At the r2SCAN level, RbYAl8 [C2/m, #12] shows a density of states within about 0.2 eV of the Fermi level of 0.220 states/eV per atom. At the PBEsol level, PdIn3 [I4/mmm, #139] shows a density of states within about 0.2 eV of the Fermi level of 0.403 states/eV per atom and a mean Fermi velocity of 10.07 10⁵ m/s. At the PBE+D3 level, RbCu4S3 [P4/mmm, #123] shows a density of states within about 0.2 eV of the Fermi level of 0.471 states/eV per atom. At the PBEsol level, NbRu [Cmmm] shows a density of states within about 0.2 eV of the Fermi level of 1.203 states/eV per atom, a mean Fermi velocity of 4.491 10⁵ m/s and an energy relative to the CsCl type structure of 92.36 meV/atom.